Calculated properties

Zr(CH2)(CH3)* → Zr(CH3)* + CH2* on D0₂₃ ZrAl3(110) (Al-terminated)
functional: optB88-vdW//rev-vdW-DF2
remark: this method puts whole depositions too far uphill
reaction energy (each species adsorbed separately): 0.13 eV